Calculated properties

PtCo7 (Fm-3m, No. 225) | r2SCAN meta-GGA | density 10.89 g/cm^3 | mean nearest-neighbor separation 2.539 Å | lattice parameter along the a axis 7.182 Å | average bond length from Co to its 12 closest atoms 2.539 Å | average bond length from Pt to its 12 closest atoms 2.539 Å
Nb2PtSe6 (C2/m, No. 12), neutral vacant selenium site (site 3 of 3), 27-atom cell, chemical potentials of the pure elements | rMS-RPBEl (remark: doubtful: it includes the strain energy of another functional's geometry) | formation energy 1.46 eV
Ni2YCaAs2 (P6_3/mmc, No. 194), copper on the nickel site, 1 of 12 replaced | r2SCAN meta-GGA | lattice parameter along the a axis 4.021 Å | c 16.10 Å | mean distance between the dopant and its 3 nearest neighbours 2.353 Å | lattice volume change on a per-atom basis 0.249 %
Ga2CuAsSe2 (Cmc2_1, No. 36) | r2SCAN+SOC | calculated direct gap Eg,dir 0.396 eV
Al2Nb3ZrC2 (P3m1, No. 156), phosphorus on the carbon site (next to 3 Nb and 3 Zr), 1 of 8 replaced | GGA-PBEsol | D(E) averaged from about 0.4 eV below to about 0.4 eV above EF 0.406 states/eV per atom
scheelite-type VYO4, cerium on the yttrium site, 12.5% Ce doping | vdW-DF2 | M_tot per cell 1.003 μB | largest single-site spin moment (m_max) 0.775 μB
SiGe3S4 (C2) | SevenNet-l3i5 (machine-learned potential) (remark: doubtful: it includes the strain energy of another functional's geometry) | energy of mixing ΔE_mix (reference states: SiS and GeS, both in space group Imma) 4.209 meV per atom
IrRuO4 (Cmmm, No. 65), (010) facet, 6.3 Å slab | r2SCAN meta-GGA | D(E) averaged from about 0.2 eV below to about 0.2 eV above EF 0.562 states/eV per atom
Rh2UGe2 (Cmme, No. 67), tin on the germanium site (5-fold site), 1 of 12 replaced | DFT-LDA (remark: not the ground state) | D(E) averaged from about 0.4 eV below to about 0.4 eV above EF 1.772 states/eV per atom | spin polarization near the Fermi level 61.29 % | M_tot per cell 10.77 μB | largest single-site spin moment (m_max) 1.867 μB
Sc4Ge2N (I4/mmm, No. 139), carbon on the nitrogen site, 1 of 5 replaced | GGA-PBEsol | substitution energy E_sub 2.46 eV
Zn6Ni5Ir (Cmmm, No. 65), (010) facet, 12.2 Å slab | HSE12s (remark: doubtful: it includes the strain energy of another functional's geometry) | surface energy 1.61 J/m2
AlInCo2Ir2Hf2 (P-4m2, No. 115), zinc on the cobalt site, 1 of 8 replaced | r2SCAN meta-GGA | substitution energy E_sub 0.58 eV
Ni5Pd2Co2 (C2/m, No. 12), (100) facet, 5.1 Å slab | PBEsol+SOC | surface energy 2.85 J/m2
Cd5S2Se2Te (Cm, No. 8) | PET-OMAD-S (machine-learned potential) (remark: without LO-TO splitting) | maximum zone-center phonon frequency (no LO-TO splitting) 272 cm⁻¹
Rh3YP (I4mm, No. 107), (100) facet, 7.9 Å slab | r2SCAN meta-GGA | workfunction 4.09 eV
Ni4PtCo2 (Imm2, No. 44), (010) facet, 5.2 Å slab | r2SCAN meta-GGA | workfunction 4.82 eV
Ga2PtBa (R-3m, No. 166), strontium on the barium site, 1 of 8 replaced | HSE06 hybrid DFT | substitution energy E_sub 0.05 eV
Sc2GeTe4 (C2/m, No. 12), lead on the germanium site, 1 of 5 replaced | r2SCAN meta-GGA | lattice parameter along the a axis 15.76 Å | cell length b 4.182 Å | c 7.260 Å | mean distance between the dopant and its 6 nearest neighbours 3.159 Å | lattice volume change on a per-atom basis 2.418 %
Sn4HfS3Se7 (P3m1, No. 156), neutral interstitial hydrogen, 45-atom cell, chemical potentials of the pure elements | r2SCAN+D3(BJ) | formation energy 0.91 eV
Cd2OSe (I-42d, No. 122) | HISS | calculated direct gap Eg,dir 1.341 eV
SnAg2BaSe3Te (P1, No. 1), mercury on the silver site (site 1 of 2), 1 of 8 replaced | HSE06 hybrid DFT (remark: doubtful: it includes the strain energy of another functional's geometry) | substitution energy E_sub 0.94 eV
Bi2MgSrCs2 (P-4m2, No. 115), neutral strontium antisite on the cesium site, 24-atom host supercell | DFT-LDA (remark: doubtful) | M_tot per cell 0.000 μB | largest single-site spin moment (m_max) 0.000 μB
TiHfAsP (P-3m1, No. 164), (11-20) facet, 7.2 Å slab | GGA-PBEsol | mean nearest-neighbor separation 2.446 Å | film thickness measured between the outermost atomic centers 5.952 Å | minimum interatomic distance 2.331 Å
Ta5Nb3Ru (Imm2) | BEEF-vdW | calculated bandgap 0.00 eV
LaAuCu2 (R3m), (11-20) surface, 4.3 Å film | r2SCAN+rVV10 | D(E) averaged from about 0.2 eV below to about 0.2 eV above EF 0.524 states/eV per atom
Al2Ag2Ba (I4/mmm, No. 139) | r2SCAN meta-GGA | average volume per atom 23.9 Å^3/atom
rhombohedral TaBiBa2O6, nickel on the bismuth site, 1 of 4 replaced | r2SCAN+rVV10 (remark: doubtful: it includes the strain energy of another functional's geometry) | substitution energy E_sub 0.62 eV
Cu3Au2 (R-3m, No. 166), (0001) facet, 10.7 Å slab | r2SCAN+rVV10 (remark: doubtful) | workfunction 4.75 eV
SnGa2La5 (I4/mcm, No. 140) | r2SCAN+SOC | D(E) averaged from about 0.4 eV below to about 0.4 eV above EF 0.979 states/eV per atom
AlAu (P-31m, No. 162), cadmium on the aluminum site, 1 of 18 replaced | HSE03 | D(E) averaged from about 0.4 eV below to about 0.4 eV above EF 0.200 states/eV per atom
B1 ZnO, silicon on the zinc site, 1 of 16 replaced | HSE06 hybrid DFT | calculated widest DOS gap near the Fermi level EF 1.762 eV | calculated electronic gap between occupied and empty levels 0.000 eV; vs experiment: undoped ZnO (P63mc): band gap = 3.3 eV (298 K)
Pt12W (Im-3, No. 204), (001) facet, 11.1 Å slab | HSE06 hybrid DFT | D(E) averaged from about 0.2 eV below to about 0.2 eV above EF 0.745 states/eV per atom